Relaxed structures from a DFT study of Al on Si's site at the C core of the basal 90° Shockley partial in SiC (P63mc)

They can include metastable forms and reference structures, such as a clean host or a free molecule. Learned potentials proposed many of the starting structures, and made any amorphous part.

The defect in the dipole's cell (AlC448Si447, charge -1), relaxed in r2SCAN:
896
Lattice="19.5304 -20.1947 -1.4829 17.7455 20.1947 1.5496 0 0 12.3107" pbc="T T T"
C 7.009 -2.981 -0.084
Si 5.333 -2.252 -0.104
C 19.099 -17.97 -0.038
Si 20.899 -17.347 -0.039
C 20.982 -15.451 -0.013
C 15.688 -15.425 -0.016
Si 17.463 -14.802 -0.011
Si 22.778 -14.829 -0.006
C 17.499 -12.908 0.012
C 22.814 -12.921 0.021
Si 15.737 -12.276 0.013
Si 21.043 -12.287 0.02
Si 26.39 -12.311 0.043
C 10.429 -10.417 0.024
C 15.736 -10.397 0.033
C 21.051 -10.391 0.04
Si 13.963 -9.778 0.033
Si 19.272 -9.76 0.041
Si 24.619 -9.746 0.049
C 8.648 -7.953 0.006
Si 10.42 -7.356 0.039
C 31.813 -5.315 0.026
Si 6.935 -4.851 -0.032
Si 28.179 -4.575 0.036
C 33.735 -2.811 -0.01
C 28.169 -2.6 0.001
Si 31.967 -2.15 -0.025
C 26.397 -10.39 0.051
C 13.941 -7.901 0.052
C 19.25 -7.863 0.061
C 24.614 -7.828 0.065
C 29.973 -7.821 0.051
Si 15.696 -7.258 0.061
Si 21.022 -7.231 0.067
Si 26.399 -7.177 0.066
C 10.412 -5.509 0.063
C 15.644 -5.376 0.087
C 20.968 -5.339 0.089
C 26.383 -5.254 0.081
Si 12.138 -4.817 0.086
Si 17.391 -4.727 0.092
Si 22.737 -4.693 0.096
C 12.083 -2.935 0.135
C 17.278 -2.835 0.117
C 22.621 -2.799 0.126
Si 15.481 -2.217 0.127
Si 20.793 -2.187 0.121
Si 26.225 -2.075 0.133
C 20.578 -0.304 0.14
Si 18.771 0.323 0.131
Si 10.317 -2.407 0.159
C 15.26 -0.334 0.153
Si 13.429 0.283 0.201
Si 24.047 0.369 0.197
C 25.842 -0.22 0.302
C 9.894 -0.583 0.453
C 8.303 -0.562 1.103
C 29.621 -0.194 1.301
C 4.433 -2.88 1.445
Si 7.889 -2.387 1.443
Si 2.712 -2.214 1.448
C 2.923 -0.32 1.408
Si 4.753 0.293 1.364
Si 31.411 0.386 1.423
C 4.914 2.183 1.417
Si 6.763 2.758 1.443
Si 18.244 -17.333 1.504
C 23.655 -15.471 1.529
C 18.327 -15.441 1.525
Si 14.833 -14.777 1.526
Si 20.111 -14.813 1.53
C 14.857 -12.894 1.549
Si 7.767 -7.349 1.538
C 7.779 -5.496 1.522
C 30.998 -2.758 1.528
Si 34.669 -2.185 1.523
Si 29.209 -2.05 1.499
C 34.878 -0.291 1.486
Si 36.682 0.333 1.497
C 31.585 2.275 1.496
Si 33.36 2.882 1.509
Si 28.166 3.02 1.525
C 6.819 4.677 1.492
C 28.179 4.868 1.54
Si 29.949 5.451 1.538
C 8.631 7.236 1.547
C 12.208 9.784 1.549
Si 10.43 10.44 1.543
C 15.8 12.31 1.529
C 21.1 12.282 1.533
Si 17.584 12.931 1.527
Si 22.872 12.887 1.535
Si 12.242 12.975 1.527
C 17.644 14.824 1.504
C 22.908 14.761 1.51
Si 14.099 15.485 1.501
Si 19.435 15.452 1.499
C 19.552 17.348 1.467
Si 17.81 17.995 1.467
C 20.15 -12.913 1.554
C 25.489 -12.942 1.576
Si 13.092 -12.272 1.55
Si 18.384 -12.283 1.555
Si 23.715 -12.296 1.566
C 13.088 -10.406 1.568
C 18.388 -10.394 1.575
C 23.724 -10.388 1.583
Si 11.313 -9.806 1.566
Si 16.613 -9.765 1.576
Si 21.943 -9.755 1.583
Si 27.292 -9.746 1.594
C 11.302 -7.946 1.578
C 16.588 -7.876 1.597
C 21.927 -7.85 1.602
C 27.296 -7.815 1.601
Si 13.053 -7.296 1.593
Si 18.351 -7.243 1.603
Si 23.706 -7.209 1.607
Si 29.08 -7.17 1.589
C 13.019 -5.425 1.621
C 18.295 -5.355 1.626
C 23.665 -5.309 1.628
C 29.092 -5.233 1.576
Si 9.541 -4.915 1.604
Si 14.751 -4.751 1.63
Si 20.053 -4.714 1.632
Si 30.924 -4.659 1.562
Si 25.445 -4.645 1.631
C 10.561 2.059 1.582
C 21.251 2.229 1.647
C 26.431 2.389 1.639
Si 12.296 2.76 1.64
Si 17.702 2.837 1.642
Si 22.988 2.876 1.646
C 12.24 4.674 1.605
C 17.617 4.726 1.612
C 22.923 4.76 1.611
Si 8.634 5.296 1.572
Si 14.016 5.329 1.604
Si 19.379 5.365 1.608
Si 24.664 5.431 1.596
C 13.994 7.241 1.578
C 19.341 7.258 1.584
C 24.644 7.3 1.578
C 29.954 7.319 1.558
Si 12.205 7.867 1.571
Si 17.558 7.879 1.579
Si 22.869 7.894 1.58
Si 28.18 7.921 1.562
C 17.551 9.771 1.557
C 22.857 9.765 1.563
Si 15.776 10.407 1.551
Si 21.089 10.396 1.556
Si 26.397 10.38 1.566
C 9.556 -3.088 1.671
C 14.653 -2.861 1.663
C 19.935 -2.821 1.657
C 25.351 -2.745 1.669
Si 12.867 -2.257 1.683
Si 18.125 -2.201 1.657
Si 23.486 -2.157 1.67
C 17.923 -0.317 1.671
C 23.22 -0.279 1.722
Si 16.107 0.31 1.684
Si 21.419 0.338 1.683
C 15.944 2.202 1.652
C 12.585 -0.383 1.764
Si 10.71 0.206 1.879
Si 26.624 0.544 1.884
Si 7.47 0.217 2.752
Si 28.832 0.548 2.805
C 5.602 -0.374 2.875
C 19.099 -17.97 3.041
Si 20.899 -17.347 3.041
Si 6.934 -4.85 3.045
C 7.007 -2.98 2.994
Si 5.327 -2.256 2.973
C 32.236 -0.262 2.975
Si 2.07 0.32 2.957
Si 34.035 0.349 3.02
C 7.59 2.076 2.954
C 2.233 2.212 2.979
C 34.203 2.239 3.046
C 29.008 2.395 3.041
Si 4.051 2.823 2.973
Si 30.767 2.943 3.043
Si 5.935 5.329 3.031
C 14.976 14.842 3.044
C 20.288 14.806 3.043
Si 22.069 15.421 3.04
Si 16.778 15.465 3.039
C 16.894 17.363 3.012
C 20.982 -15.451 3.065
C 15.688 -15.425 3.061
Si 17.463 -14.802 3.067
Si 22.778 -14.829 3.071
C 17.499 -12.908 3.089
C 22.814 -12.921 3.099
Si 15.737 -12.276 3.091
Si 21.043 -12.287 3.097
Si 26.39 -12.311 3.124
C 10.429 -10.417 3.102
C 15.736 -10.397 3.111
C 21.051 -10.391 3.117
C 26.397 -10.39 3.129
Si 13.963 -9.778 3.111
Si 19.272 -9.76 3.118
Si 24.619 -9.746 3.126
C 8.648 -7.953 3.083
C 13.941 -7.901 3.13
C 19.25 -7.864 3.139
C 24.614 -7.828 3.143
C 29.973 -7.821 3.129
Si 10.42 -7.355 3.116
Si 15.696 -7.258 3.139
Si 21.022 -7.231 3.144
Si 26.399 -7.177 3.144
C 10.412 -5.509 3.141
C 31.813 -5.315 3.104
Si 28.179 -4.575 3.114
C 33.735 -2.811 3.068
C 28.169 -2.6 3.078
Si 31.967 -2.15 3.053
C 9.528 4.714 3.114
C 14.938 4.71 3.149
C 25.546 4.831 3.136
C 30.812 4.816 3.071
Si 11.307 5.303 3.131
Si 16.708 5.352 3.145
Si 22.031 5.381 3.146
Si 27.301 5.466 3.09
C 11.32 7.236 3.11
C 16.673 7.252 3.121
C 21.997 7.267 3.122
C 27.295 7.326 3.1
Si 9.531 7.863 3.094
Si 14.884 7.871 3.115
Si 20.22 7.883 3.119
Si 25.52 7.912 3.113
C 9.537 9.794 3.083
C 14.883 9.773 3.093
C 20.208 9.767 3.098
C 25.511 9.772 3.106
Si 13.104 10.418 3.086
Si 18.438 10.403 3.092
Si 23.738 10.386 3.099
C 13.127 12.331 3.069
C 18.457 12.299 3.069
C 23.739 12.258 3.079
Si 14.92 12.945 3.065
Si 20.234 12.918 3.068
C 15.645 -5.376 3.164
C 20.968 -5.339 3.167
C 26.383 -5.254 3.159
Si 12.137 -4.816 3.164
Si 17.391 -4.727 3.17
Si 22.737 -4.693 3.174
C 12.084 -2.934 3.212
C 17.279 -2.836 3.194
C 22.621 -2.799 3.204
Si 10.32 -2.395 3.236
Si 15.481 -2.218 3.204
Si 20.793 -2.187 3.199
Si 26.225 -2.075 3.21
C 15.26 -0.335 3.232
C 20.578 -0.304 3.218
Si 18.77 0.323 3.209
C 13.25 2.168 3.201
C 18.609 2.215 3.185
C 23.868 2.26 3.191
Al 9.539 2.68 3.155
Si 15.016 2.816 3.185
Si 20.358 2.851 3.181
Si 25.57 2.97 3.175
C 20.278 4.737 3.152
Si 13.427 0.279 3.277
Si 24.047 0.369 3.274
C 25.842 -0.22 3.379
C 9.9 -0.566 3.535
C 8.308 -0.556 4.176
C 29.621 -0.194 4.379
Si 4.755 0.293 4.441
C 4.433 -2.879 4.526
Si 7.89 -2.385 4.518
Si 2.712 -2.214 4.527
C 2.924 -0.32 4.488
Si 31.411 0.386 4.5
C 4.919 2.183 4.511
Si 6.771 2.756 4.497
C 19.552 17.348 4.545
Si 17.81 17.995 4.545
C 18.003 19.891 4.518
Si 18.244 -17.333 4.582
C 23.655 -15.471 4.607
C 18.327 -15.441 4.603
Si 14.833 -14.777 4.604
Si 20.111 -14.813 4.607
C 14.857 -12.894 4.626
C 20.15 -12.913 4.631
Si 13.092 -12.272 4.628
Si 18.384 -12.283 4.632
Si 23.714 -12.297 4.644
C 13.088 -10.406 4.646
Si 11.313 -9.806 4.644
Si 7.767 -7.349 4.616
C 7.779 -5.496 4.599
Si 30.924 -4.659 4.64
C 30.998 -2.758 4.606
Si 34.669 -2.185 4.601
Si 29.208 -2.05 4.577
C 34.878 -0.291 4.564
Si 36.682 0.333 4.575
C 31.585 2.275 4.574
Si 33.36 2.882 4.587
Si 28.166 3.02 4.602
C 6.82 4.675 4.568
C 28.179 4.868 4.618
Si 8.634 5.296 4.625
Si 29.949 5.451 4.615
C 8.631 7.237 4.64
C 29.954 7.319 4.636
Si 12.205 7.867 4.646
Si 28.18 7.921 4.64
C 12.208 9.784 4.629
C 17.551 9.771 4.635
C 22.857 9.765 4.64
Si 10.43 10.44 4.621
Si 15.776 10.407 4.628
Si 21.089 10.396 4.634
Si 26.397 10.381 4.644
C 15.8 12.31 4.607
C 21.1 12.282 4.611
Si 17.584 12.931 4.604
Si 22.871 12.887 4.612
Si 12.242 12.975 4.605
C 17.644 14.824 4.582
C 22.907 14.762 4.588
Si 14.099 15.485 4.579
Si 19.435 15.451 4.577
C 25.487 -12.945 4.654
C 18.388 -10.394 4.653
C 23.725 -10.388 4.661
Si 16.613 -9.765 4.654
Si 21.943 -9.755 4.661
Si 27.292 -9.746 4.671
C 11.302 -7.946 4.655
C 16.588 -7.875 4.675
C 21.927 -7.85 4.68
C 27.296 -7.815 4.679
Si 13.053 -7.296 4.671
Si 18.351 -7.243 4.681
Si 23.706 -7.209 4.685
Si 29.08 -7.17 4.667
C 13.019 -5.425 4.698
C 18.295 -5.356 4.704
C 23.665 -5.309 4.706
C 29.092 -5.233 4.654
Si 9.542 -4.914 4.68
Si 14.752 -4.752 4.708
Si 20.053 -4.714 4.71
Si 25.445 -4.645 4.709
C 9.557 -3.086 4.745
C 14.654 -2.862 4.741
C 19.935 -2.821 4.735
C 25.351 -2.745 4.747
Si 18.125 -2.201 4.735
Si 23.486 -2.157 4.748
C 17.924 -0.317 4.749
C 15.944 2.202 4.73
C 21.251 2.229 4.725
C 26.431 2.389 4.716
Si 12.305 2.757 4.739
Si 17.702 2.837 4.719
Si 22.988 2.876 4.724
C 12.238 4.671 4.681
C 17.617 4.726 4.69
C 22.923 4.76 4.689
Si 14.016 5.328 4.681
Si 19.379 5.364 4.686
Si 24.664 5.431 4.674
C 13.994 7.24 4.657
C 19.341 7.258 4.661
C 24.644 7.3 4.655
Si 17.558 7.879 4.656
Si 22.869 7.894 4.657
Si 12.87 -2.259 4.761
C 12.589 -0.387 4.845
C 23.22 -0.279 4.8
Si 16.107 0.309 4.761
Si 21.419 0.338 4.761
C 10.572 2.053 4.803
Si 10.718 0.192 4.981
Si 26.624 0.544 4.961
Si 7.499 0.211 5.821
Si 28.832 0.548 5.883
Si 5.334 -2.252 6.05
C 5.618 -0.361 5.95
Si 2.071 0.321 6.035
C 7.688 2.105 6.039
C 19.099 -17.97 6.119
Si 20.899 -17.346 6.119
C 20.982 -15.451 6.143
C 15.688 -15.425 6.139
Si 17.463 -14.802 6.145
Si 22.778 -14.828 6.149
Si 6.935 -4.851 6.122
C 7.01 -2.98 6.07
C 33.735 -2.811 6.146
Si 31.967 -2.149 6.131
C 32.236 -0.262 6.053
Si 34.035 0.349 6.098
C 2.233 2.213 6.06
C 34.203 2.239 6.124
C 29.008 2.395 6.119
Si 4.051 2.824 6.052
Si 30.767 2.943 6.121
C 30.812 4.816 6.149
Si 5.935 5.328 6.105
C 13.127 12.331 6.147
C 18.458 12.299 6.147
Si 14.92 12.944 6.143
Si 20.234 12.918 6.145
C 14.976 14.842 6.122
C 20.288 14.806 6.121
Si 22.07 15.422 6.119
Si 16.778 15.465 6.117
C 16.894 17.363 6.09
C 17.498 -12.908 6.167
C 22.814 -12.921 6.177
Si 15.736 -12.276 6.169
Si 21.042 -12.287 6.175
Si 26.39 -12.317 6.199
C 10.429 -10.417 6.179
C 15.735 -10.397 6.188
C 21.051 -10.391 6.195
C 26.399 -10.395 6.206
Si 13.963 -9.778 6.189
Si 19.272 -9.76 6.196
Si 24.62 -9.749 6.204
C 8.648 -7.953 6.161
C 13.941 -7.901 6.208
C 19.25 -7.863 6.217
C 24.615 -7.83 6.22
C 29.974 -7.822 6.207
Si 10.42 -7.355 6.193
Si 15.696 -7.258 6.217
Si 21.022 -7.231 6.222
Si 26.399 -7.177 6.222
C 10.412 -5.509 6.218
C 15.644 -5.376 6.242
C 20.968 -5.339 6.244
C 26.383 -5.255 6.236
C 31.812 -5.315 6.182
Si 12.138 -4.817 6.241
Si 17.391 -4.727 6.248
Si 28.179 -4.575 6.191
C 28.169 -2.6 6.156
Si 9.567 2.682 6.215
C 9.531 4.627 6.193
C 14.94 4.711 6.227
C 20.278 4.737 6.229
C 25.547 4.831 6.214
Si 11.32 5.293 6.206
Si 16.71 5.353 6.223
Si 22.031 5.381 6.223
Si 27.301 5.466 6.168
C 11.311 7.223 6.187
C 16.673 7.253 6.199
C 21.997 7.267 6.2
C 27.295 7.326 6.177
Si 9.529 7.868 6.172
Si 14.884 7.871 6.192
Si 20.22 7.883 6.197
Si 25.52 7.912 6.19
C 9.538 9.795 6.162
C 14.883 9.773 6.171
C 20.208 9.767 6.176
C 25.511 9.772 6.184
Si 13.105 10.418 6.165
Si 18.438 10.403 6.17
Si 23.738 10.386 6.176
C 23.739 12.258 6.157
Si 22.737 -4.693 6.251
C 12.084 -2.936 6.29
C 17.279 -2.836 6.273
C 22.621 -2.799 6.282
Si 10.319 -2.406 6.315
Si 15.482 -2.218 6.282
Si 20.793 -2.187 6.276
Si 26.225 -2.075 6.288
C 15.262 -0.335 6.311
C 20.578 -0.304 6.296
Si 18.771 0.323 6.286
C 13.269 2.171 6.288
C 18.609 2.215 6.262
C 23.868 2.26 6.269
Si 15.027 2.817 6.267
Si 20.358 2.851 6.259
Si 25.57 2.97 6.253
Si 13.432 0.28 6.355
Si 24.047 0.369 6.352
C 25.842 -0.22 6.457
C 9.898 -0.581 6.615
C 8.308 -0.561 7.256
C 29.62 -0.194 7.457
Si 4.761 0.294 7.517
C 4.436 -2.876 7.602
Si 7.889 -2.39 7.597
Si 2.713 -2.213 7.604
C 2.929 -0.319 7.564
C 34.878 -0.291 7.642
Si 31.411 0.386 7.578
C 4.936 2.184 7.582
Si 6.784 2.766 7.585
C 6.821 4.676 7.646
C 19.552 17.348 7.623
Si 17.81 17.995 7.623
C 18.003 19.891 7.597
Si 18.242 -17.333 7.659
C 23.657 -15.471 7.684
C 18.327 -15.441 7.68
Si 14.833 -14.777 7.682
Si 20.11 -14.812 7.685
C 14.857 -12.894 7.704
C 20.15 -12.913 7.709
C 25.488 -12.945 7.731
Si 13.092 -12.272 7.706
Si 18.383 -12.283 7.71
Si 23.714 -12.297 7.721
C 13.088 -10.406 7.723
C 18.388 -10.394 7.73
C 23.725 -10.389 7.738
Si 11.313 -9.806 7.721
Si 16.613 -9.764 7.732
Si 21.943 -9.755 7.738
Si 27.292 -9.748 7.749
C 11.302 -7.946 7.733
Si 7.767 -7.35 7.693
Si 13.053 -7.297 7.749
Si 29.08 -7.17 7.744
C 7.778 -5.497 7.677
C 29.092 -5.233 7.732
Si 30.924 -4.659 7.717
C 30.998 -2.758 7.683
Si 34.669 -2.185 7.678
Si 29.208 -2.05 7.654
Si 36.682 0.333 7.653
C 31.585 2.275 7.652
Si 33.359 2.882 7.665
Si 28.166 3.02 7.68
C 28.179 4.868 7.696
Si 8.631 5.283 7.711
Si 29.949 5.451 7.693
C 8.637 7.221 7.71
C 13.993 7.24 7.734
C 19.341 7.258 7.739
C 24.644 7.3 7.733
C 29.954 7.319 7.714
Si 12.203 7.863 7.723
Si 17.559 7.879 7.734
Si 22.87 7.894 7.735
Si 28.18 7.921 7.718
C 12.207 9.78 7.706
C 17.551 9.771 7.712
C 22.857 9.765 7.718
Si 10.43 10.44 7.699
Si 15.776 10.407 7.706
Si 21.089 10.397 7.711
Si 26.397 10.38 7.721
C 15.8 12.31 7.685
C 21.1 12.283 7.689
Si 17.584 12.931 7.682
Si 22.872 12.887 7.69
Si 12.242 12.976 7.683
C 17.644 14.824 7.66
C 22.908 14.762 7.666
Si 14.099 15.485 7.657
Si 19.435 15.452 7.655
C 16.588 -7.875 7.752
C 21.928 -7.85 7.758
C 27.296 -7.817 7.757
Si 18.351 -7.243 7.759
Si 23.707 -7.21 7.763
C 13.019 -5.425 7.776
C 18.295 -5.355 7.782
C 23.665 -5.31 7.783
Si 9.541 -4.918 7.758
Si 14.751 -4.751 7.786
Si 20.053 -4.714 7.788
Si 25.445 -4.645 7.786
C 9.555 -3.091 7.824
C 14.652 -2.86 7.819
C 19.935 -2.821 7.812
C 25.351 -2.745 7.824
Si 12.866 -2.258 7.838
Si 18.125 -2.201 7.813
Si 23.487 -2.157 7.825
C 17.924 -0.317 7.828
Si 16.109 0.31 7.84
Si 21.419 0.338 7.839
C 10.512 2.085 7.82
C 15.949 2.202 7.81
C 21.252 2.229 7.802
C 26.431 2.389 7.794
Si 12.307 2.765 7.804
Si 17.706 2.837 7.798
Si 22.988 2.876 7.801
C 12.239 4.672 7.759
C 17.618 4.727 7.768
C 22.923 4.76 7.766
Si 14.02 5.329 7.758
Si 19.38 5.365 7.763
Si 24.664 5.431 7.752
C 12.58 -0.378 7.921
C 23.22 -0.279 7.877
Si 26.624 0.544 8.039
Si 10.703 0.188 8.051
Si 7.495 0.208 8.902
C 5.618 -0.36 9.029
Si 28.832 0.548 8.96
C 7.01 -2.981 9.149
Si 5.333 -2.252 9.129
C 32.236 -0.262 9.131
Si 2.073 0.321 9.111
C 7.685 2.105 9.121
C 2.238 2.213 9.134
Si 4.058 2.825 9.129
C 19.098 -17.97 9.194
Si 20.898 -17.346 9.193
C 20.982 -15.451 9.219
C 15.688 -15.425 9.217
Si 17.463 -14.802 9.222
Si 22.778 -14.828 9.227
C 17.499 -12.908 9.245
Si 15.736 -12.276 9.246
C 8.648 -7.953 9.239
Si 6.935 -4.852 9.201
C 33.735 -2.811 9.223
C 28.169 -2.6 9.234
Si 31.967 -2.15 9.208
Si 34.035 0.349 9.175
C 34.202 2.239 9.201
C 29.008 2.395 9.197
Si 30.767 2.943 9.198
C 30.812 4.816 9.226
Si 5.934 5.33 9.187
Si 27.301 5.466 9.246
Si 9.53 7.863 9.249
C 9.538 9.791 9.238
C 14.883 9.773 9.248
Si 13.105 10.416 9.242
Si 18.438 10.403 9.247
C 13.127 12.33 9.224
C 18.458 12.299 9.225
C 23.739 12.258 9.234
Si 14.92 12.944 9.22
Si 20.235 12.918 9.223
C 14.976 14.841 9.199
C 20.289 14.807 9.199
Si 22.071 15.423 9.196
Si 16.778 15.465 9.194
C 16.894 17.363 9.168
C 22.813 -12.921 9.254
Si 21.042 -12.287 9.252
Si 26.39 -12.317 9.278
C 10.429 -10.416 9.257
C 15.735 -10.397 9.266
C 21.051 -10.391 9.272
C 26.399 -10.395 9.284
Si 13.963 -9.778 9.266
Si 19.272 -9.76 9.274
Si 24.62 -9.748 9.282
C 13.941 -7.901 9.285
C 19.25 -7.863 9.294
C 24.615 -7.829 9.298
C 29.973 -7.821 9.284
Si 10.42 -7.356 9.271
Si 15.695 -7.258 9.294
Si 21.022 -7.231 9.3
Si 26.399 -7.177 9.299
C 10.412 -5.51 9.296
C 15.644 -5.375 9.32
C 20.968 -5.339 9.322
C 26.383 -5.255 9.314
C 31.812 -5.315 9.259
Si 12.138 -4.817 9.319
Si 17.391 -4.727 9.325
Si 22.737 -4.693 9.329
Si 28.179 -4.575 9.269
C 18.612 2.215 9.34
C 23.868 2.26 9.347
Si 9.549 2.691 9.299
Si 15.023 2.817 9.341
Si 20.36 2.851 9.337
Si 25.57 2.97 9.331
C 9.528 4.628 9.274
C 14.939 4.71 9.305
C 20.279 4.738 9.307
C 25.547 4.831 9.291
Si 11.321 5.293 9.289
Si 16.71 5.352 9.301
Si 22.032 5.382 9.301
C 11.312 7.221 9.265
C 16.673 7.252 9.276
C 21.997 7.267 9.277
C 27.295 7.326 9.255
Si 14.884 7.871 9.27
Si 20.22 7.883 9.274
Si 25.52 7.912 9.268
C 20.208 9.767 9.254
C 25.511 9.772 9.261
Si 23.738 10.386 9.254
C 12.083 -2.934 9.368
C 17.278 -2.835 9.35
C 22.621 -2.799 9.359
Si 10.318 -2.406 9.392
Si 15.48 -2.217 9.36
Si 20.793 -2.187 9.354
Si 26.225 -2.075 9.366
C 15.258 -0.334 9.388
C 20.579 -0.304 9.374
Si 13.427 0.28 9.434
Si 18.772 0.323 9.364
Si 24.047 0.369 9.43
C 13.251 2.171 9.357
C 25.842 -0.22 9.535
C 9.897 -0.576 9.689
C 8.308 -0.56 10.334
C 29.621 -0.194 10.534
C 2.928 -0.319 10.642
Si 4.76 0.294 10.597
Si 18.243 -17.333 10.736
C 4.436 -2.876 10.679
Si 7.89 -2.39 10.676
Si 2.713 -2.213 10.682
Si 29.208 -2.05 10.732
C 34.878 -0.291 10.719
Si 36.682 0.333 10.73
Si 31.411 0.386 10.656
C 4.935 2.184 10.66
C 31.585 2.275 10.729
Si 6.782 2.765 10.673
Si 33.359 2.882 10.742
C 6.82 4.677 10.726
C 17.644 14.824 10.737
C 22.908 14.762 10.744
Si 14.099 15.485 10.734
Si 19.435 15.452 10.732
C 19.553 17.349 10.7
Si 17.811 17.996 10.701
C 18.005 19.891 10.674
C 23.654 -15.471 10.76
C 18.327 -15.441 10.758
Si 14.833 -14.777 10.759
Si 20.111 -14.813 10.762
C 14.857 -12.894 10.782
C 20.15 -12.913 10.787
C 25.486 -12.944 10.808
Si 13.092 -12.272 10.784
Si 18.384 -12.283 10.788
Si 23.714 -12.296 10.799
C 13.088 -10.406 10.801
C 18.388 -10.394 10.808
C 23.724 -10.388 10.816
Si 11.313 -9.806 10.799
Si 16.613 -9.765 10.809
Si 21.943 -9.755 10.816
Si 27.292 -9.746 10.827
C 11.302 -7.946 10.811
C 16.588 -7.875 10.83
C 21.927 -7.85 10.835
C 27.296 -7.815 10.834
Si 7.767 -7.35 10.771
Si 13.053 -7.297 10.826
Si 18.351 -7.242 10.836
Si 23.706 -7.209 10.84
Si 29.08 -7.17 10.822
C 7.779 -5.497 10.754
C 29.092 -5.233 10.809
Si 9.541 -4.917 10.836
Si 30.924 -4.659 10.795
C 30.998 -2.758 10.761
Si 34.669 -2.185 10.756
Si 28.166 3.02 10.758
C 12.239 4.673 10.838
C 17.618 4.727 10.845
C 22.923 4.76 10.844
C 28.179 4.868 10.773
Si 8.631 5.283 10.799
Si 14.02 5.329 10.838
Si 19.38 5.365 10.841
Si 24.664 5.431 10.829
Si 29.949 5.451 10.771
C 8.636 7.221 10.787
C 13.993 7.24 10.812
C 19.341 7.258 10.816
C 24.644 7.3 10.811
C 29.954 7.319 10.791
Si 12.203 7.863 10.804
Si 17.559 7.879 10.812
Si 22.869 7.894 10.813
Si 28.18 7.921 10.795
C 12.207 9.78 10.783
C 17.552 9.771 10.79
C 22.857 9.765 10.796
Si 10.43 10.44 10.776
Si 15.776 10.407 10.784
Si 21.089 10.397 10.789
Si 26.397 10.38 10.799
C 15.8 12.31 10.762
C 21.1 12.283 10.766
Si 17.585 12.931 10.76
Si 22.872 12.887 10.768
Si 12.242 12.976 10.76
C 13.018 -5.425 10.854
C 18.295 -5.355 10.859
C 23.665 -5.309 10.861
Si 14.751 -4.75 10.864
Si 20.053 -4.714 10.865
Si 25.445 -4.645 10.864
C 9.556 -3.09 10.901
C 14.651 -2.859 10.896
C 19.935 -2.821 10.89
C 25.351 -2.745 10.902
Si 12.865 -2.257 10.917
Si 18.125 -2.201 10.89
Si 23.487 -2.157 10.903
C 17.924 -0.316 10.904
Si 16.108 0.31 10.917
Si 21.42 0.338 10.917
C 10.509 2.087 10.874
C 15.948 2.202 10.883
C 21.252 2.229 10.881
C 26.431 2.389 10.872
Si 12.305 2.766 10.884
Si 17.705 2.837 10.874
Si 22.988 2.877 10.88
C 12.578 -0.377 11
C 23.22 -0.279 10.955
Si 10.7 0.19 11.13
Si 26.624 0.544 11.117
Si 7.494 0.211 11.985
Si 28.832 0.548 12.038
C 5.616 -0.361 12.108
C 32.236 -0.262 12.208
Si 2.07 0.321 12.188
C 7.684 2.104 12.201
C 2.231 2.213 12.208
Si 4.047 2.825 12.204
C 16.894 17.363 12.245
Si 34.035 0.349 12.253
C 34.203 2.239 12.279
C 29.008 2.395 12.275
Si 30.767 2.943 12.276
C 30.812 4.816 12.304
Si 5.934 5.329 12.269
Si 27.301 5.466 12.323
C 11.311 7.224 12.344
C 27.295 7.326 12.333
Si 9.529 7.869 12.327
Si 14.884 7.871 12.348
Si 25.52 7.912 12.346
C 9.538 9.795 12.314
C 14.883 9.773 12.326
C 20.208 9.767 12.331
C 25.511 9.772 12.339
Si 13.105 10.418 12.319
Si 18.438 10.403 12.325
Si 23.738 10.386 12.332
C 13.127 12.331 12.301
C 18.458 12.299 12.302
C 23.739 12.258 12.312
Si 14.92 12.945 12.298
Si 20.234 12.918 12.301
C 14.976 14.842 12.277
C 20.289 14.806 12.277
Si 22.07 15.423 12.273
Si 16.778 15.465 12.272
C 13.265 2.174 12.427
C 18.609 2.215 12.418
C 23.868 2.26 12.425
Si 9.564 2.683 12.386
Si 15.025 2.818 12.415
Si 20.358 2.851 12.414
Si 25.57 2.97 12.409
C 9.529 4.628 12.353
C 14.94 4.712 12.382
C 20.278 4.737 12.385
C 25.547 4.831 12.369
Si 11.319 5.294 12.371
Si 16.71 5.353 12.379
Si 22.031 5.381 12.379
C 16.674 7.253 12.353
C 21.997 7.267 12.355
Si 20.22 7.883 12.352
C 18.003 19.891 13.751
